With r²SCAN+rVV10, we obtain for one N2 molecule on free-standing monolayer 1H-MoS2 with a vacancy of one Mo and all its six S neighbours (at the transition state for passing through) (remark: the gas bonds to the opening on its way, and may stay there; the molecule can also react with the sheet) a distance of its centre of mass from the sheet's mid-plane of 2.85 Å, a lateral distance of its centre of mass from the defect's centre of 1.28 Å, an acute angle between the molecule's axis and the sheet's normal of 24 degrees, a Bader charge of the molecule of -0.06 e, a shortest distance from the molecule's N to the sheet's Mo of 2.83 Å and a N-N bond length in the molecule of 1.101 Å.